Calculated properties

Experiment gives Cu2HgI4 (β, cubic) a density of 6.102 g/cm³. With r2SCAN, we obtain for tetragonal copper mercury iodide (Cu₂HgI₄) in P4̄2m a mass density of 5.89 g/cc, a formation energy ΔE_cp relative to the most competing phases of 6 meV/atom and an E_coh per atom of 2.17 eV/atom.
With r2SCAN+rVV10, we obtain for cubic LiSr₂AgH₆ in Fm3̄m a mass density of 4.20 g/cc, a formation energy ΔE_cp relative to the most competing phases of 78 meV/atom and an E_coh per atom of 2.71 eV/atom.
In experiments on Pt5Al3 (Pbam), the density is 15.342 g/cm³ (X-ray). With r2SCAN, we obtain for orthorhombic Pt₅Al₃ in Pbam a mass density of 15.09 g/cc, a formation energy ΔE_cp relative to the most competing phases of -3 meV/atom, an E_coh per atom of 5.86 eV/atom and an electronic density of states at the Fermi level N(E_F) of 0.29 per eV per atom.
Calculations on cubic NiBeSi in F4̄3m with r2SCAN yield a mass density of 4.50 g/cc, a formation energy ΔE_cp relative to the most competing phases of 157 meV/atom, an E_coh per atom of 4.62 eV/atom and an electronic density of states at the Fermi level N(E_F) of 0.38 per eV per atom.
Calculations on monoclinic CaSc₂S₄ in C2/m with r2SCAN yield a mass density of 2.68 g/cc, a formation energy ΔE_cp relative to the most competing phases of 34 meV/atom and an E_coh per atom of 5.38 eV/atom.
Calculations on orthorhombic BaRh in Cmcm with r2SCAN yield a mass density of 6.54 g/cc, a formation energy ΔE_cp relative to the most competing phases of 7 meV/atom, an E_coh per atom of 3.94 eV/atom and an electronic density of states at the Fermi level N(E_F) of 0.62 per eV per atom.
Calculations on tetragonal SrRh₂BP in P4/nmm with r2SCAN yield a mass density of 6.53 g/cc, a formation energy ΔE_cp relative to the most competing phases of 26 meV/atom, an E_coh per atom of 5.29 eV/atom and an electronic density of states at the Fermi level N(E_F) of 0.47 per eV per atom.
With r2SCAN+rVV10, we obtain for Pb3O2(CO3) in Pnma a mass density of 8.30 g/cc, a formation energy ΔE_cp relative to the most competing phases of 9 meV/atom and an E_coh per atom of 4.89 eV/atom.
Measurements on SbAsS3 (getchellite, P21/c) find a density of 3.92 g/cm³ (measured specific gravity). Calculations on orthorhombic SbAsS₃ in Pna2₁ with r2SCAN+D4 yield a mass density of 3.59 g/cc.
With r2SCAN+rVV10, we obtain for LiAlI4 in I-4 a mass density of 3.91 g/cc, a formation energy ΔE_cp relative to the most competing phases of 6 meV/atom and an E_coh per atom of 2.84 eV/atom.
With r2SCAN, we obtain for hexagonal LaCuZn₄ in P6̄m2 a mass density of 7.41 g/cc, a formation energy ΔE_cp relative to the most competing phases of 0 meV/atom, an E_coh per atom of 2.62 eV/atom and an electronic density of states at the Fermi level N(E_F) of 0.41 per eV per atom.
With r2SCAN+rVV10, we obtain for Cs3BaSbTe in P3m1 a mass density of 4.87 g/cc and an E_coh per atom of 2.74 eV/atom.
As measured, Sc2Te3 (phase not stated) has a density of 5.29 g/cm³ and a cohesive energy of 4.38 eV per atom (heats of formation). Calculations on orthorhombic scandium(III) telluride (Sc₂Te₃) in Fddd with r2SCAN+rVV10 yield a mass density of 5.29 g/cc, a formation energy ΔE_cp relative to the most competing phases of -50 meV/atom and an E_coh per atom of 4.63 eV/atom.
Calculations on Li3Lu3AlSi2 in P-62m with r2SCAN yield a mass density of 5.97 g/cc, a formation energy ΔE_cp relative to the most competing phases of 14 meV/atom, an E_coh per atom of 3.91 eV/atom and an electronic density of states at the Fermi level N(E_F) of 0.17 per eV per atom.
With r2SCAN, we obtain for trigonal BaYAu₂Si₂ in P3̄m1 a mass density of 7.84 g/cc, a formation energy ΔE_cp relative to the most competing phases of 16 meV/atom, an E_coh per atom of 4.52 eV/atom and an electronic density of states at the Fermi level N(E_F) of 0.42 per eV per atom.
Calculations on ThPtSn in F-43m with r2SCAN yield a mass density of 11.55 g/cc and an E_coh per atom of 6.14 eV/atom.
Calculations on tetragonal K₂Zn₅Sb₄ in I4̄2m with r2SCAN yield a mass density of 5.22 g/cc, an E_coh per atom of 2.05 eV/atom and an electronic density of states at the Fermi level N(E_F) of 0.034 per eV per atom.
In experiments on C (Fd-3m), the density is 3.51 g/cm³ (diamond, 298 K, type I) and the cohesive energy is 7.4 eV per atom (diamond). With r2SCAN, we obtain for cubic diamond (carbon) a mass density of 3.54 g/cc and an E_coh per atom of 7.50 eV/atom.
In experiments on PtB (P63/mmc), the density is 17.253 g/cm³ (X-ray). Calculations on PtB in P63/mmc with PBEsol yield a mass density of 15.77 g/cc and an electronic density of states at the Fermi level N(E_F) of 0.49 per eV per atom.
Calculations on rhombohedral Li₂CoRhO₄ in R3̄m with r2SCAN+rVV10 yield a mass density of 5.81 g/cc, a formation energy ΔE_cp relative to the most competing phases of 32 meV/atom and an E_coh per atom of 4.78 eV/atom.
With PBEsol, we obtain for cubic TlBa₂BiO₆ in Fm3̄m a mass density of 8.27 g/cc and an electronic density of states at the Fermi level N(E_F) of 0.13 per eV per atom.
As measured, PtBr2 (phase not stated) has a density of 6.65 g/cm³ (298 K). Calculations on orthorhombic platinum(II) bromide (PtBr₂) in Pnnm with r2SCAN+D4 yield a mass density of 7.23 g/cc and a formation energy ΔE_cp relative to the most competing phases of 48 meV/atom.
Calculations on tetragonal KNa₂AgBr₄ in P4/mmm with r2SCAN+rVV10 yield a mass density of 3.89 g/cc, a formation energy ΔE_cp relative to the most competing phases of 56 meV/atom and an E_coh per atom of 2.98 eV/atom.
Calculations on tetragonal YIrC₂ in P4/nmm with r2SCAN yield a mass density of 9.71 g/cc, a formation energy ΔE_cp relative to the most competing phases of 271 meV/atom, an E_coh per atom of 6.83 eV/atom and an electronic density of states at the Fermi level N(E_F) of 0.13 per eV per atom.
With r2SCAN+rVV10, we obtain for triclinic Rb₇NaZn₂O₆ in P1̄ a mass density of 4.30 g/cc, a formation energy ΔE_cp relative to the most competing phases of -2 meV/atom and an E_coh per atom of 3.11 eV/atom.
With r2SCAN, we obtain for hexagonal TmRh₃B₂ in P6/mmm a mass density of 10.72 g/cc, a formation energy ΔE_cp relative to the most competing phases of 3 meV/atom and an electronic density of states at the Fermi level N(E_F) of 0.36 per eV per atom.
With r2SCAN, we obtain for cubic YNiH₃ in Pm3̄m a mass density of 5.80 g/cc, a formation energy ΔE_cp relative to the most competing phases of 77 meV/atom, an E_coh per atom of 3.65 eV/atom and an electronic density of states at the Fermi level N(E_F) of 0.16 per eV per atom.
Experimentally, HfSiSe (P4/nmm) has a density of 8.65 g/cm³ (tetragonal, X-ray density). With PBEsol, we obtain for tetragonal hafnium silicon selenide (HfSiSe) in P4/nmm a mass density of 8.97 g/cc and an electronic density of states at the Fermi level N(E_F) of 0.14 per eV per atom.
Calculations on triclinic Pb₃P₄O₁₃ in P1̄ with r2SCAN yield a mass density of 5.70 g/cc, a formation energy ΔE_cp relative to the most competing phases of 0 meV/atom and an E_coh per atom of 5.11 eV/atom.
With r2SCAN, we obtain for monoclinic NaMgBeF₅ in C2/c a mass density of 2.82 g/cc, a formation energy ΔE_cp relative to the most competing phases of -10 meV/atom and an E_coh per atom of 4.90 eV/atom.
With r2SCAN+rVV10, we obtain for antiperovskite potassium auride oxide a mass density of 3.95 g/cc, a formation energy ΔE_cp relative to the most competing phases of 31 meV/atom and an E_coh per atom of 2.69 eV/atom.
With r2SCAN, we obtain for YTh in P4/mmm a mass density of 8.20 g/cc, an E_coh per atom of 4.97 eV/atom and an electronic density of states at the Fermi level N(E_F) of 1.145 per eV per atom.